Simulation summary

PBE predicts that Pb on the In site in Sr2Pd2In [No. 15] (25% Pb) has an electronic DOS in a window of about ±0.4 eV centered on the Fermi energy of 0.479 states/eV per atom.

PBE gives L12 MnPt3 [No. 221] an electronic DOS in a window of about ±0.4 eV centered on the Fermi energy of 0.818 states/eV per atom, a spin polarization near the Fermi level of 29.16 % and a largest on-site spin moment of 3.811 μ_B. Experiment gives it an ordered moment of 3.64 μB (Cu3Au type, for Mn).

PBEsol predicts that As on the Si site in trichromium silicide [No. 223] (25% As) has an electronic DOS in a window of about ±0.4 eV centered on the Fermi energy of 0.713 states/eV per atom.

vdW-DF-cx gives potarite (PdHg) [No. 123] an electronic DOS in a window of about ±0.4 eV centered on the Fermi energy of 0.301 states/eV per atom.

LDA gives a neutral Au vacancy (next to 10 Au and 2 Sn) in Au5Sn [R32] (24-atom cell) (remark: doubtful) an electronic DOS in a window of about ±0.4 eV centered on the Fermi energy of 0.314 states/eV per atom.

WC predicts that Mo substituting for Ta in TaP [P-6m2] (under -1.2% of biaxial strain in the (0001) plane, 1 in 18) has an electronic DOS in a window of about ±0.4 eV centered on the Fermi energy of 0.180 states/eV per atom.

LDA gives YAg3AuIn [No. 160] an electronic DOS in a window of about ±0.4 eV centered on the Fermi energy of 0.158 states/eV per atom.

PW91 predicts that Nb3TiO8 [No. 65] has an electronic DOS in a window of about ±0.4 eV centered on the Fermi energy of 0.513 states/eV per atom.

LDA gives Ti4Co7Ge6 [No. 229] (remark: doubtful) an electronic DOS in a window of about ±0.4 eV centered on the Fermi energy of 0.595 states/eV per atom.

r2SCAN predicts that MnP-type palladium monosilicide [No. 62] has an electronic DOS in a window of about ±0.4 eV centered on the Fermi energy of 0.243 states/eV per atom.

PBEsol predicts that N on the C site (site 4 of 5) in Hf2Ta2VC5 [No. 160] (20% N) has an electronic DOS in a window of about ±0.4 eV centered on the Fermi energy of 0.304 states/eV per atom.

revTPSS predicts that a neutral C vacancy in Hf2CN [R-3m] (28-atom cell) has an electronic DOS in a window of about ±0.4 eV centered on the Fermi energy of 0.247 states/eV per atom.

r2SCAN predicts that Mn on the Fe site (12-fold site) in diiron arsenide [No. 129] (1 in 16) has an electronic DOS in a window of about ±0.4 eV centered on the Fermi energy of 0.616 states/eV per atom, a spin polarization near the Fermi level of -37.89 %, a net magnetic moment of the simulation cell (spin only) of 44.64 μ_B and a largest on-site spin moment of 3.088 μ_B.

r2SCAN gives GeSi2C2Sn [P3m1] (remark: doubtful) an electronic DOS in a window of about ±0.4 eV centered on the Fermi energy of 0.107 states/eV per atom.

PBE predicts that neutral C at an interstitial site in Al3In [No. 139] (36-atom cell) has an electronic DOS in a window of about ±0.4 eV centered on the Fermi energy of 0.431 states/eV per atom.

PBEsol predicts that a neutral Rb self-interstitial in K2PtCl6-type Rb2WCl6 (36-atom cell) (remark: doubtful: the average over energy may be far from the value at the Fermi level itself, and can even change the other way) has an electronic DOS in a window of about ±0.4 eV centered on the Fermi energy of 0.777 states/eV per atom.

PBEsol gives NbTiN2 [No. 123] an electronic DOS in a window of about ±0.4 eV centered on the Fermi energy of 0.443 states/eV per atom.

r2SCAN predicts that a neutral Ti vacancy (site 2 of 2) in Hf2NbTi3C6 [No. 12] (24-atom cell) has an electronic DOS in a window of about ±0.4 eV centered on the Fermi energy of 0.300 states/eV per atom.

PBE+D3(BJ) gives copper indium selenide [No. 160] an electronic DOS in a window of about ±0.4 eV centered on the Fermi energy of 0.144 states/eV per atom.

PBE gives ScGeSbTe4 [No. 160] an electronic DOS in a window of about ±0.4 eV centered on the Fermi energy of 0.128 states/eV per atom.

LDA+SOC gives In6PSb5 [No. 164] an electronic DOS in a window of about ±0.4 eV centered on the Fermi energy of 0.531 states/eV per atom.

PBEsol gives MoFeB [No. 189] an electronic DOS in a window of about ±0.4 eV centered on the Fermi energy of 0.637 states/eV per atom, a spin polarization near the Fermi level of 10.39 % and a largest on-site spin moment of 1.124 μ_B.

LDA predicts that As on the Se site (site 5 of 5) in Pt4SSe7 [No. 6] (14.3% As) has an electronic DOS in a window of about ±0.4 eV centered on the Fermi energy of 0.239 states/eV per atom.

PBE predicts that a neutral Te self-interstitial in bismuth oxytelluride [No. 139] (25-atom cell) has an electronic DOS in a window of about ±0.4 eV centered on the Fermi energy of 0.057 states/eV per atom.